Computed values

GW (G₀W₀@PBEsol) predicts that Al5InN6 [P-3m1] has a calculated band gap of 4.5 eV.

PBEsol predicts that BaSr3F8 [R-3m] ((0001) biaxial strain, ε = +0.5%) has a calculated band gap of 6.7 eV.

PBE0 gives LiBiV4O12 [P-1] (5 GPa) a calculated band gap of 3.2 eV.

PBEsol predicts that a two-dimensional crystal of In4AlGaS6 has a calculated band gap of 2.1 eV.

PBEsol predicts that a sheet of Hf4TiSnS12 has a calculated band gap of 0.4 eV.

AM05 predicts that SiGe [Pnma] (under uniaxial strain of +1% in the [010] direction) has a calculated band gap of 0.2 eV. Measurements on Si0.5Ge0.5 (alloy, amorphous) find an optical gap of 1.43 eV (film, hydrogenated a-Si,Ge:H, about 50 at.% Ge, magnetron sputtered, Tauc plot).

PBEsol predicts that Cd3Mg3P4 [P-42m] has a calculated band gap of 0.2 eV.

HSE06 gives InAlO3 [P63/mmc] (on the lattice of InGaO3) a calculated band gap of 3.6 eV.

PBE predicts that a two-dimensional crystal of RuFeBr6 (isotropic in-plane strain of -0.8%) has a calculated band gap of 0.0 eV.

LDA predicts that zinc-blende cadmium selenide [F-43m] has a calculated band gap of 0.3 eV. In the lab, CdSe (F-43m) shows a band gap of 1.7 eV (zincblende, 300 K).

PBEsol gives Ti3C2Ge MAX phase ((0001) biaxial strain, ε = -0.75%) a calculated band gap of 0.0 eV. When unstrained Ti3C2Ge (MAX phase, P63/mmc) is measured, the band gap is 0 eV (a metal, no gap).

optB88-vdW gives ThHg2 [P6_3/mmc] ((10-10) biaxial strain, ε = -1.2%) a calculated band gap of 0.0 eV.